First-principles data

We ran r²SCAN on a (1 1 1)-oriented surface of L12 HoAl$_3$ (remark: on (111), with the saddle 0.07 eV below the gas) and found that its barrier to splitting gaseous H2O in r2SCAN is 0.00 eV.
When SrPd$_2$Ga$_3$ (space group No. 191) is calculated with r²SCAN, the shear modulus is 41 GPa and the Young's modulus is 108 GPa.
When the (10-10) facet of Mo3RbSe3 (space group P63/m) is calculated with r²SCAN, the work function is 2.94 eV.
We ran r²SCAN on Zn$_2$Mn$_2$Nb$_2$O$_9$ (space group No. 165) and found that its largest atomic moment is 4.10 μB, its magnetisation is 0.00 T and its lead of parallel spins over the best other order is -56 meV per magnetic atom.
We ran r²SCAN on Hf$_3$CuSi$_3$ (space group No. 12) and found that its density is 10.08 g/cm³, its energy above competing phases is 8 meV/atom, its cohesive energy is 6.08 eV/atom and its states at Fermi level is 0.33 per eV per atom.
We ran HSE06 on BiAsS$_3$ (space group No. 62) and found that its computed least direct gap is 1.81 eV and its computed band gap with spin-orbit coupling is 1.30 eV.
We ran r²SCAN on Co$_3$Ni$_5$ (space group No. 10) and found that its density is 9.22 g/cm³, its energy above competing phases is 17 meV/atom, its cohesive energy is 4.68 eV/atom and its states at Fermi level is 0.89 per eV per atom.
We ran r2SCAN+U on the (20-1) surface of Sr16Ni15PdO48 (space group Cm) (no spin) and found that its surface energy is 0.76 J/m².